Simulation summary

Task: estimate the r²SCAN result for rhombohedral GaZnAuSr [R3m, no. 160].
Answer: density of states N(E) averaged over approximately E_F ± 0.2 eV 0.566 states/eV per atom and ⟨v_F⟩ 5.209 10⁵ m/s

Q: What does LDA give for NiZnSi [Pmmm] (on the lattice of NiZnGa)?
A: The total magnetic moment per atom is 0.0 μB per atom.

Task: estimate the SCAN result for tetragonal FeLa3Sb [P4mm, no. 99].
Answer: density of states N(E) averaged over approximately E_F ± 0.2 eV 0.746 states/eV per atom

Q: What does PBEsol give for Ca2AgSi [Fm-3m] (remark: without LO-TO splitting)?
A: The ω_max(Γ) is 220 cm^-1.

Q: What does PBEsol give for Ti2CoAl3 [R-3m] (at 4 GPa) (remark: without LO-TO splitting)?
A: The ω_max(Γ) is 568 cm^-1.

Task: estimate the HSE06+BSE result for trigonal silver thioaluminate [P3m1, no. 156] (-2.4% biaxial strain in the (11-20) plane).
Answer: n at 589 nm including e–h interaction 2.965
In experiments on unstrained AgAlS2 (chalcopyrite, I-42d), the refractive index is 2.3.

Task: estimate the PBEsol result for tetragonal Al2In3Sb5 [I-4m2, no. 119].
Answer: computed E_g (direct) 0.271 eV

Task: estimate the LDA result for monoclinic CdPb2O2I2 [C2/m, no. 12].
Answer: bulk modulus K 35 GPa

Task: estimate the HSE06 result for NiAs-type CuSn (-1.2% biaxial strain in the (10-10) plane) (remark: without LO-TO splitting).
Answer: ω_max(Γ) 240 cm^-1

Q: What does r²SCAN give for tetragonal TlCuGeS4 [I-4, no. 82] (on the lattice of CuInGeS4) (remark: doubtful)?
A: The ε_s is 13.

Q: What does LDA give for Ga3AlN2Sb2 [R3m]?
A: The computed band-gap energy is 0.0 eV.

Q: What does PBEsol give for Nb5Pt3 [Cmmm]?
A: The density of states N(E) averaged over approximately E_F ± 0.2 eV is 0.738 states/eV per atom.

Task: estimate the LDA result for tetragonal Al2SrTe4 [P4/nbm, no. 125].
Answer: volume 31 Å^3/atom

Q: What does r²SCAN give for MnPbO3 [R-3]?
A: The computed E_g (direct) is 2.606 eV.

Task: estimate the optPBE-vdW result for LiTiRuP [F-43m].
Answer: computed E_g (direct) 1.625 eV

Q: What does GW (G0W0@r2SCAN) give for InGaY4N6 [Cm]?
A: The computed E_g (direct) is 1.923 eV.